Computed values

GW (G0W0 from HSE06) gives B2Cl3I3 (Pm) (at 3 GPa) a computed band gap Eg of 5.03 eV.
GW (G0W0 from r2SCAN) gives Rb4Li2BiSb (Amm2) (+1.5% uniaxial strain along [001]) a computed band gap Eg of 1.34 eV.
DFT-PBEsol predicts that Ca2Mn4PbGe3 (Amm2) has a density ρ of 6.692 g/cm^3, a mean nearest-neighbor separation of 2.563 angstrom, a unit cell dimension a of 5.710 angstrom, a lattice constant b of 5.658 angstrom, a c of 11.14 angstrom and a Ca-site bond length averaged over the 16 nearest neighbours of 3.300 angstrom.
rev-vdW-DF2 predicts that HfZrRh6 (P4/mmm) (on the lattice of HfNbRh6) has an electronic DOS in a window of about ±0.2 eV centered on the Fermi energy of 0.818 states/eV per atom.
PET-OMat-S (machine-learned potential) gives LuAu2In2 (I4/mmm) a mean atomic volume of 22.8 Å3/atom.
PET-OMat-S (machine-learned potential) gives monoclinic RbCN (Cc) an arithmetic mean of the Voigt and Reuss shear moduli of 4.71 GPa, a VRH-averaged elastic modulus E of 12.86 GPa, a largest normal-mode wavenumber at the simulation cell's Brillouin-zone center of 2117 cm-1, a Poisson's ratio νH in the Hill approximation of 0.365, an isotropic aggregate VP of 3.130 km/s and a polycrystalline shear wave velocity of 1.444 km/s.
DFT-PBEsol gives hexagonal TaMoCo6 (#187) a bulk resistivity at room temperature of 14.9 μΩ cm.
MVS gives Ta2VPd9 (P-3m1) an electronic DOS in a window of about ±0.4 eV centered on the Fermi energy of 0.839 states/eV per atom, a spin polarization near the Fermi level of 51.09 % and a maximum spin magnetic moment on a single atom of 2.371 Bohr magnetons.